r2SCAN gives In6PSb5 (C222) (+2.25% shear strain between [100] and [010]) (remark: doubtful: the gap is so narrow that the bands may be crossed or inverted) a calculated minimum direct band gap of 0.019 eV.
TPSSh gives GeSi2 (C2/m, No. 12) a calculated band gap of 1.05 eV.
r2SCAN gives Sc3Zn2Cd (P4/mmm, No. 123) (at the lattice parameters of Sc3Zn2In) a ρ × λ parallel to the c axis of 13.67 10⁻¹⁶ Ω m².
HSE06 gives In2Al (C2/m, No. 12) a calculated band gap of 0.00 eV.
PBEsol+DMFT gives NaScTiPbO6 (R3, No. 146) a largest screened d-shell local moment in the paramagnetic phase of 0.000 Bohr magnetons and a largest instantaneous d-shell moment m_inst of 1.172 Bohr magnetons.
PET-MAD-S 1.6 (machine-learned potential) gives Sr2PtAl (Amm2) a formation enthalpy of -0.68 eV atom⁻¹.
MACE-MPA-0 (machine-learned potential) predicts that Nb2AuC (R-3m, No. 166) has a K0 of 134 GPa.
r2SCAN gives Rb4HIBr2 (P2/m, No. 10) a mean distance d_avg of the 6 nearest atoms from the I site of 3.551 Å.
WC predicts that LiSrZnF6 (P312) (remark: without LO-TO splitting) has a maximum zone-center phonon frequency (no LO-TO splitting) of 439 cm^-1.
r2SCAN predicts that In2AlAs2Sb (P3m1) (on the lattice of In2AlP2Sb) has a nearest-neighbor distance averaged over all atoms of 2.560 Å and a mean distance d_avg of the 4 nearest atoms from the As site of 2.561 Å.
PET-MAD-S 1.6 (machine-learned potential) gives FrTl2NbSeS3 (Cm, No. 8) a polycrystalline transverse sound velocity of 1.069 km s⁻¹ and a θD from elastic constants of 109.6 K.
AM05 gives PtSi (P4/nmm, No. 129) (remark: without LO-TO splitting) a maximum zone-center phonon frequency (no LO-TO splitting) of 400 cm^-1.